Computed values

| formula | symmetry | functional | lowest Γ-point phonon frequency excluding acoustic modes (imaginary reported as negative) [cm^-1] |
|---|---|---|---|
| MgMn₄Ga₃ | R3̄m, #166 | PET-OMat-S (machine-learned potential) | 76.36 |